intermetallic Sr₃AgIn, (001)-oriented slab, approximately 11 Å in thickness, {110}-oriented in the parent tetragonal frame, gallium in place of the outermost indium by DFT-PBEsol → mean nearest-neighbour distance 3.206 angstrom, thickness excluding van der Waals radii 8.599 angstrom, nearest-neighbour distance from a substitution site to the rest of the slab 3.158 angstrom
TaNbN2 (P3m1), Sn substituting for Nb (site 1 of 4), 25% Sn by TM → density of states N(E) averaged over approximately E_F ± 0.4 eV 0.338 states/eV per atom
Sc6BiSe3 (P21/m), (010) surface, 7.7 Å film by DFT-r2SCAN → density of states N(E) averaged over approximately E_F ± 0.2 eV 0.975 states/eV per atom
CdGeP₂ chalcopyrite, Se on the P site (Se_P), 1-in-16 replacement by PET-OMat-S (machine-learned potential) → substitution energy E_sub -0.11 eV
intermetallic MgScPdNi (F4̄3m, #216) by GAM → density of states N(E) averaged over approximately E_F ± 0.4 eV 0.680 states/eV per atom
tin hafnium selenide SnHfSe₃ (P1̄, #2), Bi on the Hf site (Bi_Hf), 1-in-6 replacement by r²SCAN+rVV10 → substitution energy E_sub 3.07 eV
intermetallic Rh₂NiGa₃ (P4/mmm, #123), Al on the Ga site (Al_Ga) (14-fold site), 1-in-12 replacement by DFT-r2SCAN → substitution energy E_sub -0.77 eV
Ti₂NbSi₃C₆ (P3m1, #156) by r²SCAN+rVV10 → density of states N(E) averaged over approximately E_F ± 0.4 eV 0.247 states/eV per atom
Rb2TeBr4I2 (I4/m) by DFT-HSE06 → computed VBM–CBM gap 2.46 eV
lithium yttrium iodide LiYI₄ (P2/m, #10) by rev-vdW-DF2 (remark: without LO-TO splitting) → maximum zone-center phonon frequency (no LO-TO splitting) 234 cm-1
CrB-type GaLa(100) surface, 8.9 Å thin film by DFT-HSE06 → computed VBM–CBM gap 0.00 eV
Zr₃Se₂Te₄ (P3̄m1, #164), Cl on the Se site (Cl_Se), 1-in-8 replacement by DFT-r2SCAN → density of states N(E) averaged over approximately E_F ± 0.4 eV 0.342 states/eV per atom
intermetallic YAuAgIn(110) surface (F4̄3m, #216), 4.9 Å thin film by r²SCAN+rVV10 → density of states N(E) averaged over approximately E_F ± 0.2 eV 0.525 states/eV per atom
niobium tin sulfide NbSnS₄ (C2/m, #12), two-dimensional structure, 1-layer by r²SCAN+D3(BJ) → vacuum work function 5.69 eV
intermetallic Mg₅PtZn₄ (P4/mmm, #123), Li on the Mg site (Li_Mg) (next to 6 Mg and 8 Zn), 1-in-20 replacement by r²SCAN+SOC (remark: doubtful) → density of states N(E) averaged over approximately E_F ± 0.4 eV 0.255 states/eV per atom
VHfS₂Se₂, two-dimensional structure by PBEsol+DMFT → largest persistent d-electron local moment in the paramagnet 1.012 Bohr magnetons, largest instantaneous d-shell moment m_inst 1.962 Bohr magnetons
Al₂Ga₂P₃As(112̄0) surface (P3m1, #156), 7.8 Å thin film by HISS+SOC → computed minimum direct energy gap 2.774 eV
Zn₅MgSTe₃Se₂ (Pm, #6) by DFT-r2SCAN → volume per atom 25.6 Å^3/atom
B2PSb (R3m), (11-20) surface, 3.5 Å film by DFT-PBEsol → computed VBM–CBM gap 1.11 eV
PuCl3 (P63/m), neutral Pu vacancy, 24-atom cell by PBEsol+SOC (remark: doubtful) → density of states N(E) averaged over approximately E_F ± 0.4 eV 1.161 states/eV per atom
HfCs₂Cl₄Br₂ (C2/m, #12) by DFT-HSE06 → cell length a 13.07 angstrom, unit-cell edge length b 7.540 angstrom, c 6.417 angstrom, crystal density 3.918 g/cm^3, mean nearest-neighbour distance 2.779 angstrom, ∠(a, c) of the conventional cell 88.90 deg
potassium lithium fluoride KLi₂F₃ (I4/mmm, #139), (100) surface, 5.6 Å thin film by N12-SX → computed minimum direct energy gap 7.515 eV
intermetallic Ni₇Cu₃(110) surface (C2/m, #12), 10.1 Å thin film by HSEsol (remark: doubtful: it includes the strain energy of another functional's geometry) → γ_surf 1.53 J m-2
Fe2Pt3 (Fdd2), (010) surface, 12.9 Å film by DFT-HSE06 (remark: doubtful: the cells may be in different spin or electronic states, so their differences needn't come from the stated change) → density of states N(E) averaged over approximately E_F ± 0.2 eV 0.315 states/eV per atom, spin polarization ratio near the Fermi energy -14.57 %, maximum local spin moment 3.656 Bohr magnetons
Al₂Ba₃GeSi, (100)-oriented slab, roughly 11 angstroms thick, using the ordered phase's crystallographic axes by DFT-HSE06 → density of states N(E) averaged over approximately E_F ± 0.2 eV 0.685 states/eV per atom
vanadium nickel platinum silicide V₂Ni₃PtSi₆ (Fmm2, #42) by optPBE-vdW → density of states N(E) averaged over approximately E_F ± 0.4 eV 0.677 states/eV per atom, spin polarization ratio near the Fermi energy 11.07 %, maximum local spin moment 0.253 Bohr magnetons
ferroelectric TaLiO₃ by RS-DDH → computed largest eigenvalue gap in the neighborhood of the Fermi level 5.580 eV, computed HOMO-LUMO gap 5.580 eV [measured: band gap 4.7 eV]
intermetallic Ti₂Cr(101) surface (I4/mmm, #139), 11.6 Å thin film by DFT-HSE06 → density of states N(E) averaged over approximately E_F ± 0.2 eV 0.879 states/eV per atom
Sn6SiGe3 (Imm2) by optB86b-vdW (remark: doubtful: it includes the strain energy of another functional's geometry) → formation energy per atom 0.08 eV atom⁻¹
Ti6MoFe (I4/mmm) by DFT-HSE06 → density of states N(E) averaged over approximately E_F ± 0.4 eV 0.888 states/eV per atom
Pb2Sn4S3Se3 (P2/m), (110) surface, 10.8 Å film by DFT-HSE06 → ionization energy 4.85 eV
barium scandium iron oxide Ba₃ScFe₂O₉ (P3̄m1, #164), neutral missing O atom (v_O) (next to 1 Fe), 30 atoms per supercell, pure elements as reference by r²SCAN+rVV10 → ΔE_f 1.39 eV